First-principles data

| crystal | case | theory | isotropic ¹³C hyperfine coupling a [MHz] | axial ¹³C hyperfine coupling b (A∥ = a + 2b) [MHz] | net spin on the atom (in its Voronoi cell) [electrons] |
|---|---|---|---|---|---|
| 4H-SiC | complex of a vanadium dopant on a Si site and a P dopant on a Si site, 4H polytype, charge +1, spin 1/2, on the quasi-cubic site of Si and the quasi-cubic site of Si, about C1 symmetry, nucleus: C with 3 Si at 1.87 to 1.89 Å and 1 V at 1.95 Å, 1.95 Å from the atom with the most spin | PBEsol on HSE06 geometries | -14.2 | 0.65 | -0.007 |